Computed values

formula  space group  method  mean electron effective mass [m_e]
ordered ZnSe₀.₅Te₀.₅  P3m1, #156  GGA-PBE  0.08